compound	system	theory	remark	result
amorphous In-Ga oxide (In:Ga = 1:1)	Ga atom (bonded to 4 O; 3.34 Å from the defect) at an O vacancy (charge +2; the missing O was bonded to 2 In and 1 Ga; nearest metals In at 2.1 Å, Ga at 2.5 Å, In at 2.6 Å, In at 3.2 Å and In at 3.3 Å)	HSE06 on r²SCAN geometries	such values missed their lab check; a learned potential made the glass; includes a lasting rearrangement of the glass	C_Q (e²qQ/h) of ⁷¹Ga 10.8 MHz
melt-quenched amorphous InGaZnO4 (quench rate 270 K/ps)	Ga atom (bonded to 4 O at 1.82 to 1.90 Å), defect-free, melt-quenched sample 3	HSE06 on r²SCAN geometries	such values missed their lab check; a learned potential made the glass; the sign means little, as η is near 1	C_Q (e²qQ/h) of ⁷¹Ga -12.4 MHz
amorphous In-Ga-Zn oxide (In:Ga:Zn = 4:2:3)	Ga atom (bonded to 5 O; 3.81 Å from the defect) at an O vacancy holding two H (charge 0; as two H on metals; the missing O was bonded to 4 In; nearest metals In at 2.1 Å, In at 2.2 Å, In at 2.6 Å, In at 2.6 Å and In at 3.3 Å)	r²SCAN	such values missed their lab check; a learned potential made the glass	C_Q (e²qQ/h) of ⁷¹Ga -20.1 MHz; EFG asymmetry parameter η 0.49
am-Ga2O3	Ga atom (bonded to 4 O; 2.77 Å from the defect) at interstitial H (charge +1; as a hydroxyl; nearest metals Ga at 2.5 Å, Ga at 2.7 Å, Ga at 2.8 Å, Ga at 2.8 Å and Ga at 2.8 Å)	r²SCAN	such values missed their lab check; a learned potential made the glass	C_Q (e²qQ/h) of ⁷¹Ga 25.5 MHz; EFG asymmetry parameter η 0.49
amorphous Ga-Zn oxide (Ga:Zn = 1:1)	Ga atom (bonded to 4 O; 3.29 Å from the defect) at an O vacancy holding one H (charge -1; as H on metal; the missing O was bonded to 1 Ga and 3 Zn; nearest metals Ga at 1.5 Å, Zn at 1.7 Å, Zn at 1.8 Å, Zn at 2.0 Å and Ga at 3.3 Å)	LAK on r²SCAN geometries	such values missed their lab check; a learned potential made the glass; metals trap two of the electrons, and in HSE06 such forms are almost never as stable as charge +1	C_Q (e²qQ/h) of ⁷¹Ga -25.0 MHz
In-Ga-O in the amorphous phase (In:Ga at. ratio 1:5)	Ga atom (bonded to 4 O; 3.65 Å from the defect) at interstitial H (charge +1; as a hydroxyl; nearest metals Ga at 2.4 Å, Ga at 2.6 Å, In at 2.7 Å, Ga at 2.9 Å and Ga at 3.6 Å)	HSE06 on r²SCAN geometries	such values missed their lab check; a learned potential made the glass	C_Q (e²qQ/h) of ⁷¹Ga 18.1 MHz
amorphous indium gallium zinc oxide with an atomic ratio of In:Ga:Zn = 1:3:2	Ga atom (neighbours O at 1.81, 1.83 and 1.84 Å; H at 1.68 Å; nearest metal Ga at 2.86 Å; 1.68 Å from the defect) at an O vacancy holding two H (charge +2; as one H on metal and a hydroxyl; the missing O was bonded to 2 Ga and 1 Zn; nearest metals Ga at 1.9 Å, Ga at 2.0 Å, Zn at 2.9 Å, Ga at 3.3 Å and Ga at 3.3 Å)	LAK on r²SCAN geometries	such values missed their lab check; a learned potential made the glass	C_Q (e²qQ/h) of ⁷¹Ga 13.9 MHz; EFG asymmetry parameter η 0.80
In-Ga-O in the amorphous phase (In:Ga at. ratio 2:1)	Ga atom (bonded to 5 O; 2.41 Å from the defect) at interstitial H (charge -1; as a hydroxyl; nearest metals Ga at 2.4 Å, In at 2.5 Å, Ga at 2.6 Å, In at 2.6 Å and In at 2.7 Å)	r²SCAN	such values missed their lab check; a learned potential made the glass; metals trap two of the electrons, and in HSE06 such forms are almost never as stable as charge +1	C_Q (e²qQ/h) of ⁷¹Ga 28.0 MHz; EFG asymmetry parameter η 0.15
Ga-Zn-O in the amorphous phase (Ga:Zn at. ratio 5:1)	Ga atom (with a share of the trapped electrons; neighbours O at 1.90, 1.90 and 1.96 Å; H at 1.86 Å; nearest metal Ga at 2.43 Å; 1.58 Å from the defect) at an O vacancy holding one H (charge -1; as H on metal; the missing O was bonded to 3 Ga; nearest metals Ga at 1.6 Å, Ga at 1.8 Å, Ga at 2.1 Å, Ga at 3.4 Å and Ga at 3.4 Å)	LAK on r²SCAN geometries	such values missed their lab check; a learned potential made the glass; metals trap two of the electrons, and in HSE06 such forms are almost never as stable as charge +1	C_Q (e²qQ/h) of ⁷¹Ga -21.4 MHz; EFG asymmetry parameter η 0.13
amorphous In-Ga-Zn oxide (In:Ga:Zn = 1:1:4)	Ga atom (bonded to 4 O; 3.97 Å from the defect) at an O vacancy (charge +2; the missing O was bonded to 1 In, 1 Ga and 1 Zn; nearest metals Ga at 1.9 Å, In at 2.1 Å, Zn at 2.3 Å, Zn at 3.2 Å and Zn at 3.3 Å)	LAK on r²SCAN geometries	such values missed their lab check; a learned potential made the glass; includes a lasting rearrangement of the glass	C_Q (e²qQ/h) of ⁷¹Ga -14.4 MHz
amorphous indium gallium zinc oxide with an atomic ratio of In:Ga:Zn = 3:2:1	Ga atom (bonded to 4 O; 3.20 Å from the defect) at an O vacancy holding two H (charge +2; as one H on metal and a hydroxyl; the missing O was bonded to 2 In and 1 Zn; nearest metals In at 1.9 Å, Zn at 2.3 Å, In at 2.6 Å, Ga at 2.9 Å and Ga at 3.3 Å)	HSE06 on r²SCAN geometries	such values missed their lab check; a learned potential made the glass	C_Q (e²qQ/h) of ⁷¹Ga -11.8 MHz
amorphous indium gallium zinc oxide with an atomic ratio of In:Ga:Zn = 1:3:6	Ga atom (bonded to 5 O at 1.83 to 2.08 Å), defect-free, melt-quenched sample 4	r²SCAN with semicore states	such values missed their lab check; a learned potential made the glass	C_Q (e²qQ/h) of ⁷¹Ga -9.6 MHz